Calculated properties

crystal & theory & distance to the closest Hf atom at the transition state for the easiest surface hop [Å] & h$_{TS}$ of the easiest hop (zero at the clean surface's outermost atom) [Å] & size of the adatom's Hirshfeld spin moment at the activated state of the easiest hop [Bohr magnetons] \\
\hline
a single P adatom on Hf(0001) & PBEsol & 2.48 & 1.67 & 0.00 \\